Computed values

| crystal | functional | remark | result |
|---|---|---|---|
| TiSi2 on Si(001), with segregated Sc | r2SCAN with HSE06 band edges | this method failed its lab check | Schottky barrier Φ_n 0.37 eV; Schottky barrier Φ_p 0.75 eV |
| a-AlLaO3/4H-SiC interface | r2SCAN with hybrid band edges | a learned potential made the glass; this method failed a lab check: barrier for electrons | conduction band discontinuity (AlLaO3 minus 4H-SiC) 0.792 eV |
| HfSn on top of SiGe (110) | r2SCAN with HSE06 band edges | this method failed its lab check | Schottky barrier Φ_n 0.40 eV; Schottky barrier Φ_p 0.64 eV |
| Pd3B on AlSb(001) | r2SCAN with HSE06 band edges | this method failed its lab check | Schottky barrier Φ_n 1.02 eV; Schottky barrier Φ_p 0.56 eV |
| Zr5Ge3 on top of AlSb (110) | r2SCAN with HSE06 band edges | this method failed its lab check | Schottky barrier Φ_n 0.81 eV; Schottky barrier Φ_p 0.77 eV |
| Zr-terminated SrZrO3 (010) covered by Co (0001) | r2SCAN+rVV10 with HSE06 band edges | - | Schottky barrier Φ_n 2.01 eV |
| a-Sn0.6Al0.4O1.8/GaN interface | r2SCAN with hybrid band edges | a learned potential made the glass; this method failed a lab check: barrier for electrons | conduction band discontinuity (Sn0.6Al0.4O1.8 minus GaN) -0.58 eV |
| P63/mmc Ti2AlN(0001) on Pnma GdAlO3(110) | r2SCAN+rVV10 with HSE06 band edges | this method failed a lab check: a barrier's change between two metals on one substrate; 4f levels left out | Schottky barrier Φ_n 2.54 eV; Schottky barrier Φ_p 4.30 eV |
| orthorhombic NbB (111)/trigonal La2O2Se (0001) Schottky contact | r2SCAN+rVV10 with HSE06 band edges | this method failed a lab check: a barrier's change between two metals on one substrate | Schottky barrier Φ_n 1.05 eV; Schottky barrier Φ_p 2.21 eV |
| tetragonal WSi2 (101)/tetragonal ZnGeP2 (110) Schottky contact | r2SCAN+rVV10 with HSE06 band edges | this method failed a lab check: a barrier's change between two metals on one substrate | Schottky barrier Φ_n 0.95 eV; Schottky barrier Φ_p 0.91 eV |
| cubic PrB6 (111)/hexagonal InGaO3 (0001) Schottky contact | r2SCAN+rVV10 with HSE06 band edges | this method failed a lab check: a barrier's change between two metals on one substrate; 4f levels left out | Schottky barrier Φ_n -0.46 eV; Schottky barrier Φ_p 3.76 eV |
| Sc3Si5 on top of AlGaAs2 (001) | r2SCAN with HSE06 band edges | this method failed a lab check: a barrier's change between two contacts on one III–V crystal; this method failed a lab check: a barrier's change between two nitrides or other such compounds on Si or Ge | Schottky barrier Φ_n 0.82 eV; Schottky barrier Φ_p 0.92 eV |
| cubic LaPt2 (110)/cubic MgAl2O4 (110) Schottky contact | r2SCAN+rVV10 with HSE06 band edges | this method failed a lab check: a barrier's change between two metals on one substrate | Schottky barrier Φ_n 3.15 eV; Schottky barrier Φ_p 4.12 eV |
| cubic YPt3 (111)/rhombohedral Ga2O3 (0001) Schottky contact | r2SCAN+rVV10 with HSE06 band edges | this method failed a lab check: a barrier's change between two metals on one substrate | Schottky barrier Φ_n 0.88 eV; Schottky barrier Φ_p 3.75 eV |
| monolayer MoS2 in contact with Cd (0001) | r2SCAN+rVV10 with HSE06 band edges | this method failed a lab check: a barrier's change between two contacts, against spectra | Schottky barrier Φ_n 0.227 eV; Schottky barrier Φ_p 1.851 eV |
| AuSn on SiGe(110) | r2SCAN with HSE06 band edges | this method failed its lab check | Schottky barrier Φ_n 0.82 eV; Schottky barrier Φ_p 0.22 eV |
| hexagonal Zr3Al3C5 (0001)/tetragonal Ga2AsP (100) [zincblende (110)] Schottky contact | r2SCAN+rVV10 with HSE06 band edges | this method failed a lab check: a barrier's change between two metals on one substrate | Schottky barrier Φ_n 1.39 eV; Schottky barrier Φ_p 0.37 eV |
| GaN (11−20) covered by Co (0001) | r2SCAN+rVV10 with HSE06 band edges | - | Schottky barrier Φ_n 1.21 eV |
| NbSi2 on top of In2AsP (110) | r2SCAN with HSE06 band edges | this method failed a lab check: a barrier's change between two contacts on one III–V crystal; this method failed a lab check: a barrier's change between two nitrides or other such compounds on Si or Ge | Schottky barrier Φ_n -0.19 eV; Schottky barrier Φ_p 0.94 eV |
| TaB2 on top of CdSe (000-1) | r2SCAN with HSE06 band edges | this method failed a lab check: a barrier's change between two contacts on one III–V crystal; this method failed a lab check: a barrier's change between two nitrides or other such compounds on Si or Ge | Schottky barrier Φ_n 0.49 eV; Schottky barrier Φ_p 0.92 eV |
| tetragonal Nb3Si (100)/cubic MgS (100) Schottky contact | r2SCAN+rVV10 with HSE06 band edges | this method failed a lab check: a barrier's change between two metals on one substrate | Schottky barrier Φ_n 0.94 eV; Schottky barrier Φ_p 2.89 eV |
| VN on top of InAlP2 (110) | r2SCAN with HSE06 band edges | this method failed a lab check: a barrier's change between two contacts on one III–V crystal; this method failed a lab check: a barrier's change between two nitrides or other such compounds on Si or Ge | Schottky barrier Φ_n 1.06 eV; Schottky barrier Φ_p 1.17 eV |
| ScSi on AlN(0001) | r2SCAN with HSE06 band edges | this method failed its lab check | Schottky barrier Φ_n 2.18 eV; Schottky barrier Φ_p 3.43 eV |
| CaSi on top of BeTe (110) | r2SCAN with HSE06 band edges | this method failed a lab check: a barrier's change between two contacts on one III–V crystal; this method failed a lab check: a barrier's change between two nitrides or other such compounds on Si or Ge | Schottky barrier Φ_n 1.79 eV; Schottky barrier Φ_p 0.62 eV |